DFT results

Formula & Space group & Case & Method & Distance between the Ga-N neighbours that the load stretches most (at 0% tensile strain) [Å] & Distance between the Ga-N neighbours that the load stretches most (at 1% tensile strain) [Å] & Distance between the Ga-N neighbours that the load stretches most (at 2.5% tensile strain) [Å] & Distance between the Ga-N neighbours that the load stretches most (at 5% tensile strain) [Å] & Distance between the Ga-N neighbours that the load stretches most (at 7.5% tensile strain) [Å] & Distance between the Ga-N neighbours that the load stretches most (at 8.8% tensile strain) [Å] \\
\hline
GaN & P6$_3$mc, no. 186 & ordered alloy with Si substituting for 1 of 8 N atoms, wurtzite, charge-neutral Ga$_8$N$_7$Si supercell, space group P3m1, uniaxial tension along [0001], other stress components relaxed & r2SCAN & 2.021 & 2.037 & 2.066 & 2.134 & 2.230 & 2.317 \\